SrMgBr4 in P4/mmm was studied in r2SCAN, where its electron effective mass m* equals 0.35 mₑ.
Within r2SCAN, PbBr2 in P42/mnm (remark: doubtful) is found to have an electron effective mass m* of 0.49 mₑ.
Within LDA, monoclinic Sc2TaNbO8 in P2 ([010]–[100] shear strain: +6.75%) is found to have an electron effective mass m* of 2.08 mₑ.
Within WC, scheelite SrWO4 in I41/a (-3% biaxial strain in the (001) plane) is found to have an electron effective mass m* of 3.14 mₑ.